compound  space group  system  method  remark  result
m-phase Hf0.5Zr0.5O2 (P21/c) containing barium at 3.12% and tantalum at 6.25% of all cations  -  zero external stress, random alloy modelled by one Zr15Hf14Ta2BaO64 SQS  DFT-r2SCAN  not checked against measurements  shortest edge of the pseudocubic cell 5.149 Å; middle edge of the pseudocubic cell 5.220 Å; longest edge of the pseudocubic cell 5.314 Å
Pt(CH2CHCH2)2* + O* → Pt(CH2CHCH2)(CH2CCH2)* + OH* on Pt(111)  -  -  harmonic transition-state theory on rev-vdW-DF2  this method missed its lab check on barriers  log10 of the forward rate constant in s⁻¹ (200 °C, per site at unit coverages) 1.5; log10 of the forward rate constant in s⁻¹ (300 °C, per site at unit coverages) 3.6; log10 of the forward rate constant in s⁻¹ (400 °C, per site at unit coverages) 5.2; log10 of the backward rate constant in s⁻¹ (300 °C, per site at unit coverages) 3.2
a 6-atom Au cluster on monolayer MoTe2  -  lowest form found, unreacted with the surface  DFT-PBEsol  the same calculation in r2SCAN+rVV10 missed its lab check  binding energy per atom against isolated adatoms (positive if bound) 1.12 eV; energy per atom relative to the bulk metal 1.13 eV; binding energy per atom against free atoms (positive if bound) 2.61 eV; energy to split into adsorbed clusters of 4 and 2 atoms 1.82 eV; energy to split into adsorbed clusters of 3 and 3 atoms 2.36 eV
BN  F-43m  interstitial H, net spin 1 μB at charge 0 and 0 μB at charge -1, in a metastable form at charge -1  HISS  such values missed their lab check  emission width at 0 K (hole capture at charge -1) 0.85 eV
hydrogen-passivated (2×1) reconstruction of the silicon (001) surface, outside the reaction site  -  reaction Si2Cl6(g) → Si2Cl5* + Cl* (dissociative adsorption) at neighbouring atoms of two dimers in one row (bare Si and bare Si), cell cross-section 2.36 nm² parallel to the surface  rev-vdW-DF2//r2SCAN+rVV10  r2SCAN+rVV10 missed its lab check on barriers  activation barrier (from the adsorbed state) 0.02 eV; transition-state energy (relative to the separated reactants) -0.53 eV; reverse barrier 2.25 eV; overall barrier (largest rise from any state to a later one) 0.02 eV
HBr/Cu2O(111) (9.7 molecules nm⁻² adsorbed on the clean surface)  -  removal of one surface atom as CuBr(g), simulation cell with a 1.24 nm² cross-section parallel to the surface  HSE06//r2SCAN+rVV10  not checked against measurements; a rebuilt layer, which a real surface needn't reach; an upper bound  removal energy (at the easiest site found, with any ligands taken from the surface) 1.94 eV
bimolecular gas-phase exchange TiHCl3 + SiH4 → TiH2Cl2 + SiH3Cl  -  -  transition-state theory with Eckart tunneling on ωB97M-V//ωB97X-D3(BJ)  not checked against measurements  log10 of the reaction probability per collision (100 °C, high-pressure limit) -18.3; log10 of the reaction probability per collision (200 °C, high-pressure limit) -15.4; log10 of the reaction probability per collision (300 °C, high-pressure limit) -13.4; log10 of the reaction probability per collision (400 °C, high-pressure limit) -12.1
GaAs (gallium arsenide)  -  pair made of arsenic on the gallium site and a vacancy on the gallium sublattice, N↑ − N↓ equivalent to 2 μB at q = +1 and 1 μB at q = 0  DFT-HSE06  the same atoms are lower as another defect; the spin is unsure; such values missed their lab check  effective phonon energy (charge +1, along the +1/0 configuration coordinate) 10 meV; relaxation energy (charge 0, from the geometry of charge +1) 0.16 eV; Huang Rhys factor (charge 0, from the geometry of charge +1) 13; effective phonon energy (charge 0, along the +1/0 configuration coordinate) 12 meV
PtAl2  Fm-3m  P trapped at a vacancy of Al, P next to 4 Pt and 6 Al  DFT-r2SCAN  -  vibrational energy ħω of P in the fixed host (lowest of three modes) 31 meV; vibrational energy ħω of P in the fixed host (middle of three modes) 31 meV; vibrational energy ħω of P in the fixed host (highest of three modes) 31 meV
HfB2 (hafnium boride)  P6/mmm  AlB2-type phase, under pure shear stress on (0001) along [2-1-10]  DFT-r2SCAN  -  true shear stress (at 21% shear strain) 41.8 GPa; true shear stress (at 24.5% shear strain) 43.8 GPa; true shear stress (at 28% shear strain) 44.3 GPa; true shear stress (at 31.5% shear strain) 43.6 GPa; true shear stress (at 35% shear strain) 41.9 GPa
interstitial Li near the interface of HfO2/SiO2 on Si(001) (model 2)  -  2.3 Å into the amorphous SiO2 from interface 3, the second interface of SiO2 with HfO2, bonded to 2 O at charge +1  DFT-r2SCAN  one site in one model; shallow levels aren't counted  stable charge across the gap of Si 1 e
InP (indium phosphide)  F-43m  Sn_In at the In core of the 30° Shockley partial dislocation, Burgers vector 1/6⟨112⟩, line along ⟨110⟩, glide plane (111), core structure: glide set, with its core atoms paired along the line, one defect per 16.7 Å of line  DFT-r2SCAN  this method missed its lab check in Si; includes the potential of a charged line, which depends on the cell  binding energy to the dislocation (positive if they attract, Fermi level 0.56 eV above the valence band) 0.74 eV; binding energy to the dislocation (positive if they attract, Fermi level 1.01 eV above the valence band) 0.74 eV